Computed values

the reaction MoO2(acac)2* → MoO2(CH3C(O)CC(CH3)O)(acac)* + H* on Mo(110) precovered with 11.4 Si per nm² (1.75 nm² cell, acac: acetylacetonate) was studied in harmonic transition-state theory on rev-vdW-DF2 (remark: this method missed its lab check on clean surfaces' barriers; the barrier may be too high, as the path starts above the reactants' lowest state; may be too fast, as any rise to the separated fragments isn't counted), where its log₁₀ of the forward rate constant k_f (s⁻¹) at 200 °C equals -7.4, its log₁₀ of the forward rate constant k_f (s⁻¹) at 300 °C equals -4.7, its log₁₀ of the forward rate constant k_f (s⁻¹) at 400 °C equals -2.7 and its log₁₀ of the surface reaction probability per collision from the gas phase at 300 °C equals 0.0.
Within harmonic transition-state theory on optB88-vdW//rev-vdW-DF2, the reaction CH3C(C)C(C)CH2* → CH2C(C)C(C)CH2* + H* on Ru(0001) (remark: the same calculation in rev-vdW-DF2 missed its lab check on barriers) is found to have a log₁₀ of the forward rate constant k_f (s⁻¹) at 200 °C of 3.7, a log₁₀ of the forward rate constant k_f (s⁻¹) at 300 °C of 5.3, a log₁₀ of the forward rate constant k_f (s⁻¹) at 400 °C of 6.4 and a log10 k_b (s⁻¹ per site, unit coverages) at 300 °C of 5.5.